| compound | space group | measured | theory | calculated E_gap [eV] |
|---|---|---|---|---|
| Cu1 Li1 S1 | R-3m, rhombohedral | Cu1 Li1 S1 (phase not stated): optical gap 2.0 eV (assuming indirect transition, sputtered film, optical transmission and reflection) | DFT-HSE06 | 1.1 |
| KC2O3F3 | P1 | - | DFT-HSE06 | 7.8 |
| Al1 P1 Pt1 | F-43m, cubic | - | DFT-r2SCAN | 0.0 |
| Rh3InPb2 | P6/mmm | - | r²SCAN+rVV10 | 0.0 |
| Cs2TiS3 | Cmcm | - | DFT-HSE06 | 2.3 |
| Cl4 Cs2 Se1 Zr1 | P4mm, tetragonal | - | PBE0 | 4.0 |
| Br3 Ge1 Rb1 | Pna2_1, orthorhombic | Br3 Ge1 Rb1 (perovskite): band gap 2.74 eV | DFT-HSE06 | 2.8 |
| CaBr2O4 | C2/m | - | DD-r²SCANH with spin-orbit coupling | 3.8 |
| Mo1 Te4 W1 | Pmma, orthorhombic | - | DFT-HSE06 | 1.3 |
| BaSrSnSeS3 | Ama2 | - | r²SCAN+rVV10 | 2.9 |
| As1 I6 P1 | R3, rhombohedral | - | DFT-HSE06 | 2.6 |
| Ba2 Hf1 O6 Ti1 | Amm2, orthorhombic | BaHf0.5Ti0.5O3 (alloy, amorphous): optical gap 4.6 eV (film, spectroscopic ellipsometry) | DFT-HSE06 | 4.4 |